Simulation summary

Pd1 Pt1 (space group P6̄m2), (112̄0)-oriented surface, 9.5 Å film | HSE06 (remark: doubtful: it includes the strain energy of another functional's geometry) | surface energy per unit area: 1.7 J m-2
La4 Pt1 (space group I4/m), neutral La vacancy defect, 25-atom cell | HSE06 | DOS within ~0.4 eV of EF: 1.009 states/eV per atom
Mg2 S2 Se1 Zn1 (space group Cmc2₁), (100)-oriented surface, 6.0 Å film | r2SCAN+D4 | E_vac − E_CBM: 2.6 eV
Rh5 Si1 Zr1 (space group P4/mmm) | r²SCAN | DOS within ~0.4 eV of EF: 0.793 states/eV per atom
Hf1 O8 Ti1 Zr2 (space group C222) | SevenNet-l3i5 (machine-learned potential) | V/N: 14 Å3/atom
Cr1 Mo2 W1 (space group F4̄3m) | PBEsol | bulk modulus K: 289 GPa
Co4 In3 Ru1 (space group P4/mmm) | r²SCAN | DOS within ~0.4 eV of EF: 0.588 states/eV per atom | spin polarization around the Fermi energy: -22.71 % | max. atomic spin moment ms: 1.755 μB
InGaS2 (space group P63mc), sheet, 1 layer | r2SCAN+D3(BJ) | energy of cleavage: 0.3 J m-2
As2 Ca1 Hg1 Sr1 (space group Cmc2₁) | PBEsol | bulk modulus K: 47 GPa
TaFe4Rh (space group F-43m), Ru substituting for Fe, 1 in 16 | mBEEF | DOS within ~0.4 eV of EF: 0.878 states/eV per atom | spin polarization around the Fermi energy: -25.43 % | total magnetization of the cell: 33.31 μB | max. atomic spin moment ms: 2.299 μB
Al1 Ru1 Zr1 (space group P31m), neutral Al vacancy defect, 27-atom cell, from the pure elements | r²SCAN | energy of formation: 2.8 eV
Cu5 Rh1 (space group R32), (101̄0)-oriented surface, 6.4 Å film | HSE12 | vacuum work function: 4.3 eV